DFT results

crystal & space group & case & theory & remark & result \\
\hline
PtTi & R-3m, #166 & - & r²SCAN-L & - & DOS near EF (about ±0.2 eV) 1.347 states/eV per atom; mean carrier speed at the Fermi energy 3.184 10⁵ m/s; ΔE relative to Pmma 343.6 meV/atom \\
AlTi3Zr3Hf & P3m1, #156 & - & GGA-PBEsol & - & heat of formation -0.06 eV/atom \\
Cs2SrSnGeTe4 & Cm & - & r2SCAN meta-GGA & - & electron effective mass m* 0.35 m0 \\
In6CuCo5 & Cmmm, #65 & - & r2SCAN meta-GGA & - & DOS near EF (about ±0.4 eV) 0.520 states/eV per atom; spin polarisation near the Fermi level -39.76 %; largest on-site spin moment 1.306 μB \\
Pt2CaGeSi & P4/nmm, #129 & - & MACE-MPA-0 (machine-learned potential) & - & lowest zone-center optical phonon frequency (negative if imaginary) 36.42 1/cm \\
Rh3Cr & Pm-3m, #221 & +2.4% strain applied along the [111] axis & DFT-LDA & - & magnetic moment 0.30 μB/atom \\
Sb2RuFeO6 & Cm, #8 & - & MACE-MPA-0 (machine-learned potential) & doubtful: it relaxed to a cell whose proportions differ from the given one's by over 8% & G_Hill 32.12 GPa; Hill Young's modulus EH 83.81 GPa; Poisson's ratio νH in the Hill approximation 0.305; polycrystalline longitudinal sound velocity 4.496 km s⁻¹; S-wave velocity of the polycrystalline material 2.382 km s⁻¹; Debye temperature ΘD from the average sound velocity 324.6 K \\
Ag3Mo5 & C2/m, #12 & - & DFT-LDA & - & DOS near EF (about ±0.2 eV) 0.880 states/eV per atom \\
SnCdK2I6 & R3, #146 & +1% biaxial strain parallel to (0001) & GGA-PBEsol & - & electron effective mass m* 0.37 m0 \\
Ti2ZnO4 & Cmcm, #63 & - & r2SCAN meta-GGA & - & heat of formation -2.68 eV/atom \\
SnLi8 & I4/mmm, #139 & - & r2SCAN meta-GGA & - & volume 19.6 Å3/atom \\
AlPtCoTi & P4222, #93 & - & HSE06 hybrid DFT & - & heat of formation -0.61 eV/atom \\
Sb4AlN3As2 & Cm & - & r2SCAN meta-GGA & - & DOS near EF (about ±0.2 eV) 0.124 states/eV per atom \\
AgLi3I4 & Fmm2, #42 & - & HSE06 hybrid DFT & - & unit cell dimension a 9.131 Å; lattice constant b 9.132 Å; unit-cell edge length c 12.90 Å; crystal density 3.930 g cm⁻³; ⟨dNN⟩ 2.782 Å \\
Pd14Ni6Sb7 & R-3 & - & GGA-PBE & - & volume 16.1 Å3/atom \\
C6Br4O6Ru2 & C2/m, #12 & +3.6% shear, axes [100] and [010] & rVV10 & - & ΔE vs. the undeformed cell 0.438 meV/atom; σ_shear 0.203 GPa \\